Computed values

At the transition-state theory on r2SCAN+rVV10 level, 2,2,6,6-tetramethyl-3,5-heptanedione (enol) adsorbed on methylated amorphous SiO₂ with 2.8 Si-CH₃/nm² and 1.4 OH/nm² (model of SiOCH) (1.45 nm² surface unit cell) (remark: not checked against measurements; one patch of a glass that a learned potential made; the slab may have a lower form) shows a Arrhenius activation energy of molecular desorption (250 °C) of 0.97 eV, a log10 of the prefactor of molecular desorption in s⁻¹ (250 °C) of 18.8, a log10 of the rate constant of molecular desorption in s⁻¹ (150 °C) of 7.3, a log10 of the rate constant of molecular desorption in s⁻¹ (250 °C) of 9.5, a log10 of the rate constant of molecular desorption in s⁻¹ (350 °C) of 11.0 and a log10 of the rate constant of molecular desorption in s⁻¹ (450 °C) of 12.0.